Computed values

formula, space group, functional, remark, result
rhombohedral Ba2Mg3Ga, "R-3m, #166", DFT (r2SCAN), -, position of the reflectivity dip 430 nm; reflectance at the dip 49 %
orthorhombic Y3VO6, "Cmc21, #36", r2SCAN+U, -, modulus of rigidity (G) 66.5 GPa; modulus of elasticity in tension 171 GPa; Poisson's ratio (μ) 0.28; density 5.21 g cm⁻³; K 130 GPa; universal anisotropy index A^U 0.43
triclinic NiSb2F12, "P-1, #2", r2SCAN+U+rVV10, -, bulk modulus K 30 GPa
monoclinic Ca2HfSnO6, "P21/c, #14", DFT (r2SCAN), -, pressure coefficient of the band gap dE_g/dP 41.3 meV/GPa; computed slope of E_g versus the natural logarithm of volume -6.99 eV; computed logarithmic volume derivative of the minimum direct bandgap -6.92 eV; K 169 GPa
hexagonal Y5Ru19P12, "P-62m, #189", DFT (r2SCAN), "metallic, and in good metals electrons carry most of the heat", "bulk-to-shear modulus ratio 2.35; compressional wave velocity 6.40 km/s; transverse wave speed c_T 3.33 km/s; mean sound speed 3.73 km/s; T_Debye 453 K; κ_L,min 1.2 W/mK"
CsFe(CN)3, Fm-3m, DFT (r2SCAN), -, energy above hull (E_hull) 0.0 meV per atom; cohesive energy 5.54 eV per atom; density 3.57 g cm⁻³
tetragonal Ca2NiN2, "I4/mmm, #139", r2SCAN shifted to the HSE06 gap, -, computed absorption threshold measured from the band-gap energy 0.57 eV; direct absorption onset at α = 10 μm⁻¹ 3.22 eV; α_direct at λ = 589 nm 0.00 per μm; ideal solar cell efficiency for a 0.5 μm thick absorber with direct absorption only 5.4 %
Y2NiRh3Ge4, P-4m2, DFT (r2SCAN), -, formation energy -0.8 eV per atom
Mg5Pd, Cmmm, DFT (r2SCAN), -, palladium 4d occupation number per atom 9.7; E_F-referenced center of mass of the occupied Pd 4d partial DOS -3.16 eV
orthorhombic Er3GaS6, "Cmc21, #36", r2SCAN shifted to the HSE06 gap, -, long-wavelength limit of the optical refractive index n_∞ 2.43; ε_∞ 5.90; real part of the complex refractive index at 589 nm 2.55; optical anisotropy Δn in the long-wavelength limit 0.052; birefringence at 589 nm 0.059; Abbe value 15
tetragonal HfRh4In3, "I4/mmm, #139", DFT (r2SCAN), -, Hf-site V_zz -3.47 ×10²¹ V/m²; electric field gradient asymmetry η at the hafnium nucleus 0.00; unsigned quadrupole coupling constant (QCC) of Hf 283 MHz; max. NQR freq. (Hf) 60.5 MHz; Rh-site V_zz -1.67 ×10²¹ V/m²; electric field gradient asymmetry η at the rhodium nucleus 0.86
orthorhombic Ca4Ga3Ge, "Pmm2, #25", DFT (r2SCAN), -, average interband ε₂ between 800 and 2500 nm 15